Te₂O₂F₄ (space group P2₁/c, No. 14) by r2SCAN+rVV10 => heat of formation -1.83 eV/atom
CsNaCd3S4 (space group R3m) by r2SCAN => heat of formation -0.96 eV/atom
Be₆Nb₂VN₉ (space group P1, No. 1) by r2SCAN => heat of formation -1.07 eV/atom
LaB2N3 (space group Cm) by r2SCAN => heat of formation -1.44 eV/atom
Na₃Bi (space group P6₃/mmc, No. 194) by r2SCAN+rVV10 => heat of formation -0.38 eV/atom [expt.: formation enthalpy -190.5 kJ/mol]
B₃O₄F (space group Cmc2₁, No. 36) by r2SCAN => heat of formation -2.56 eV/atom
Fe2CrBr6 (space group Pnnm) by r2SCAN+U+rVV10 => heat of formation -0.82 eV/atom
ClF (space group P1, No. 1), spin-paired calculation by r2SCAN+rVV10 => heat of formation -0.42 eV/atom
HgCd(CN)₄ (space group P4̄3m, No. 215) by r2SCAN => heat of formation 0.46 eV/atom
Ca₂Rh₃As (space group R3̄m, No. 166) by r2SCAN => heat of formation -0.73 eV/atom
LuAc₃Te₆ (space group R3̄c, No. 167) by r2SCAN+rVV10 => heat of formation -1.77 eV/atom
KCoSi2O6 (space group C2) by r2SCAN => heat of formation -2.37 eV/atom